{"compound": "Cr2Ni3B6", "space_group": "Amm2, #38", "method": "r2SCAN", "3d orbital population per Cr atom (occupied states)": 5.2, "normalized first moment of the occupied Cr 3d projected density of states about E_F [eV]": -2.85, "3d orbital population per Ni atom (occupied states)": 8.7, "normalized first moment of the occupied Ni 3d projected density of states about E_F [eV]": -2.98, "2p orbital population per B atom (occupied states)": 2.6, "normalized first moment of the occupied B 2p projected density of states about E_F [eV]": -5.92}
{"compound": "PdSnTe3", "space_group": "C2/m, #12", "method": "r²SCAN+rVV10", "C46 [GPa]": 1.3}
{"compound": "Ca10Al6Ge9", "space_group": "R-3m, #166", "method": "r2SCAN", "energy above the convex hull [meV atom⁻¹]": 0.0, "cohesion energy [eV atom⁻¹]": 3.73, "crystal density [g/cm³]": 3.46}
{"compound": "HoBi", "space_group": "Fm-3m", "method": "r²SCAN+rVV10", "unscreened plasma energy of the conduction electrons [eV]": 2.38, "ħω of the lowest plasmon [eV]": 13.10, "solar absorptivity of the opaque material [%]": 58, "luminous transmittance of a 10 nm thick film [%]": 32, "⟨ε_2^inter⟩ (800–2500 nm)": 9.6}
{"compound": "CaPdZn2Ga", "space_group": "Imm2, #44", "method": "r2SCAN", "reflectance (λ = 450 nm) [%]": 65, "reflectance (λ = 550 nm) [%]": 75, "reflectance (λ = 633 nm) [%]": 73, "reflectance (λ = 650 nm) [%]": 74}
{"compound": "Pr2ZrS5", "space_group": "Pnma, #62", "method": "r2SCAN", "remark": "4f levels left out", "energy above the convex hull [meV atom⁻¹]": 0.0, "crystal density [g/cm³]": 5.05}
{"compound": "LaNiRhSnP", "space_group": "P4/nmm, #129", "method": "r2SCAN", "unscreened plasma energy of the conduction electrons [eV]": 4.34, "lowest unscreened intraband plasma energy over electric-field directions [eV]": 3.69, "ħω of the lowest plasmon [eV]": 15.09, "solar absorptivity of the opaque material [%]": 46, "luminous transmittance of a 10 nm thick film [%]": 34, "width of the hyperbolic frequency range [eV]": 0.00}
{"compound": "BeAl2B28", "space_group": "P1, #1", "method": "r²SCAN+SOC", "hole-band spin splitting [meV]": 0.00, "spin-splitting energy ΔE (CB) [meV]": 0.00}